DFT results

According to optB88-vdW on rev-vdW-DF2 geometries, an ordered monolayer of the carboxylic acid C12H25NO2 (R-COOH → RCOO* + ½ H2, R = 11-aminoundecyl) on bare Co(0001) surface (2-molecule cell, 5.44 molecules/nm²) (remark: not checked against measurements; uncertain by about 0.2 μB) has a change in spin moment of the ferromagnetic slab upon adsorption of 0.0 μB per molecule.
At the r2SCAN with a full core hole level, an O atom (neighbours Ga at 1.87 Å (which has 4 O), Zn at 2.00 Å (4 O), Zn at 2.06 Å (3 O), Zn at 2.08 Å (4 O)) in amorphous ternary oxide containing gallium and zinc in a mole ratio of 1 to 5 (defect-free quenched configuration #1, spectral broadening 1 eV, measured ZnO peak used as the energy calibration standard) (remark: such values missed their lab check; a learned potential made the glass) shows an O K-edge absorption onset at a cross section of 0.25 Mb of 532.35 eV, an O K-edge XAS centroid (528–548 eV) of 538.44 eV and an E_peak of the O K-edge absorption (single peak) of 537.3 eV.
According to RPBE, an isolated Ti adatom at a close-packed step edge of Al(100) (remark: the same calculation in r2SCAN+rVV10 missed its lab check on metal adatoms; the adatom is metastable, as it's lower once it enters or rearranges the surface) has an adatom binding energy at the foot of the step, relative to the free atom (negative if bound) of -3.867 eV.
At the HSE06 level, a Ge dangling bond (backed by three Si) with added OH near the interface of SiO2 on relaxed Si0.75Ge0.25(001) (at a depth of 0.6 Å in the Si0.75Ge0.25 from interface 2) (remark: one site in one model; shallow levels aren't counted; a lower structure may be missing) shows a q (E_VBM ≤ EF ≤ E_CBM, Si0.75Ge0.25) of 0.00 e.